Calculated properties

PBEsol predicts that AlRuSr2O6 in Fm-3m, #225 (remark: not the ground state) has a density of states within about 0.2 eV of the Fermi level of 0.332 states/eV per atom, a spin polarisation near the Fermi level of 10.10 % and a largest spin moment on one atom of 1.299 μB. PBEsol predicts that In3PAs2 in Imm2, #44 has a volume of 27.2 Å³/atom. r²SCAN predicts that Ti2Mo2N3 in C2/m has a density of 7.257 g/cm³, a mean distance to the nearest neighbour of 2.080 Å, a lattice constant a of 9.876 Å, a lattice constant b of 2.938 Å, a lattice constant c of 5.319 Å and a β of the conventional cell of 102.2 °. PBEsol gives Ge3Pb5 in R3m, #160 a volume of 33.8 Å³/atom. PET-OMat-S (machine-learned potential) gives RbK3Na2As2 in P3m1 a formation energy of -0.36 eV/atom. PBEsol gives HfRh6Ga in P4/mmm a volume of 14.2 Å³/atom. PBEsol predicts that Zn3BeTe4 in Pm, #6 has a computed band gap of 1.62 eV. PBEsol gives ordered Zn0.6Hg0.4Te in R3m, #160 a volume of 30.4 Å³/atom. PBEsol predicts that ordered Sn0.4Si0.6 in C2/m, #12 has a lowest optical phonon at the zone centre (negative if imaginary) of 58.31 cm⁻¹, a mean lattice thermal conductivity at 300 K of 19.18 W/(m K) and a mean lattice thermal conductivity at 300 K with a single isotope of each element of 20.23 W/(m K). PBEsol gives In2AuPd in P4/mmm, #123 a phonon-limited resistivity at 300 K of 19.3 μΩ cm. r²SCAN predicts that δ′-niobium(III) nitride (+1.5% [1-100] uniaxial strain) (remark: without LO-TO splitting) has a highest zone-center phonon frequency of 659 cm-1. r²SCAN predicts that AlGa2PAs2 in I-4m2, #119 ((001) in-plane biaxial strain of -0.8%) (remark: without LO-TO splitting) has a highest zone-center phonon frequency of 402 cm-1.